Simulation summary

## LaScAl2O6 (Imm2), +0.5% uniaxial strain along [001]
r2SCAN results
calculated E_gap: 4.14 eV